Calculated properties

We ran G0W0@ωB97X-D3(BJ)//ωB97X-D3(BJ) on gaseous CoH(cod) (name: (1,5-cyclooctadiene)hydridocobalt) (remark: not checked against measurements; a ground state's spin is unsure) and found that its binding energy of occupied level 31, counted from the highest, with levels of like energy grouped is 24.9 eV and its binding energy of occupied level 32, counted from the highest, with levels of like energy grouped is 26.4 eV.
We ran G0W0@ωB97X-D3(BJ)//ωB97X-D3(BJ) on gaseous Ir(Me-amd)2 (name: bis(N,N'-dimethylacetamidinato)iridium) (remark: not checked against measurements) and found that its binding energy of occupied level 31, counted from the highest, with levels of like energy grouped is 26.2 eV and its binding energy of occupied level 32, counted from the highest, with levels of like energy grouped is 28.8 eV.
We ran G0W0@ωB97X-D3(BJ)//ωB97X-D3(BJ) on gaseous MoCl5(NiPr2) (name: pentachloro(diisopropylamido)molybdenum) (remark: not checked against measurements; spin-contaminated) and found that its binding energy of occupied level 31, counted from the highest, with levels of like energy grouped is 23.3 eV, its binding energy of occupied level 32, counted from the highest, with levels of like energy grouped is 24.0 eV, its binding energy of occupied level 33, counted from the highest, with levels of like energy grouped is 24.2 eV, its binding energy of occupied level 34, counted from the highest, with levels of like energy grouped is 24.4 eV, its binding energy of occupied level 35, counted from the highest, with levels of like energy grouped is 24.6 eV and its binding energy of occupied level 36, counted from the highest, with levels of like energy grouped is 25.0 eV.
When gaseous AlMe(hfac) (name: (hexafluoroacetylacetonato)(methyl)aluminium) is calculated with G0W0@ωB97X-D3(BJ)//ωB97X-D3(BJ) (remark: not checked against measurements), the binding energy of occupied level 31, counted from the highest, with levels of like energy grouped is 32.1 eV, the binding energy of occupied level 32, counted from the highest, with levels of like energy grouped is 32.7 eV, the binding energy of occupied level 33, counted from the highest, with levels of like energy grouped is 37.9 eV and the binding energy of occupied level 34, counted from the highest, with levels of like energy grouped is 40.6 eV.